DFT results

CoAlO3 [R-3], temperature: 300, grain: 20 / Boltzmann equation in r2SCAN+U / mean lattice thermal conductivity at 300 K by the Boltzmann equation in r2SCAN+U 44.19 W/(m K) / lattice thermal conductivity in its worst direction at 300 K by the Boltzmann equation in r2SCAN+U 43.03 W/(m K) / ratio of the best direction's lattice thermal conductivity to the worst's at 300 K by the Boltzmann equation in r2SCAN+U 1.04 / mean width of the phonons, as a share of their frequency, at 300 K by the Boltzmann equation in r2SCAN+U 0.50 % / share of the lattice thermal conductivity that is tunnelling between modes at 300 K by the Boltzmann equation in r2SCAN+U 1.00 % / mean lattice thermal conductivity in r2SCAN+U at 300 K in grains of 20 nm 11.8 W/(m K)
Cu2MgO4 [P2/m, No. 10], temperature: 300 / Boltzmann equation in r2SCAN+U / mean lattice thermal conductivity at 300 K by the Boltzmann equation in r2SCAN+U 26.85 W/(m K) / lattice thermal conductivity in r2SCAN+U at 300 K in the worst direction 7.91 W/(m K) / ratio of the lattice thermal conductivity in r2SCAN+U at 300 K in the best direction to that in the worst 7.9 / mean width of the phonons, as a share of their frequency, in r2SCAN+U at 300 K 1.5 % / share of the lattice thermal conductivity that is tunnelling between modes at 300 K by the Boltzmann equation in r2SCAN+U 0.99 %
TaV2O6(PO4) [P4/n, No. 85], temperature: 300 / Boltzmann equation in r2SCAN+U / mean lattice thermal conductivity at 300 K by the Boltzmann equation in r2SCAN+U 4.64 W/(m K) / lattice thermal conductivity in r2SCAN+U at 300 K in the worst direction 1.71 W/(m K) / ratio of the lattice thermal conductivity in r2SCAN+U at 300 K in the best direction to that in the worst 3.6 / mean width of the phonons, as a share of their frequency, in r2SCAN+U at 300 K 2.6 % / share of the lattice thermal conductivity that is tunnelling between modes at 300 K by the Boltzmann equation in r2SCAN+U 11.01 %
calcite-type VBO3 [R-3c], temperature: 300, grain: 50 / Boltzmann equation in r2SCAN+U (remark: without scattering by spins) / mean lattice thermal conductivity at 300 K by the Boltzmann equation in r2SCAN+U 32.15 W/(m K) / lattice thermal conductivity in its worst direction at 300 K by the Boltzmann equation in r2SCAN+U 31.21 W/(m K) / ratio of the best direction's lattice thermal conductivity to the worst's at 300 K by the Boltzmann equation in r2SCAN+U 1.05 / mean lattice thermal conductivity in r2SCAN+U at 300 K in grains of 50 nm 16.5 W/(m K)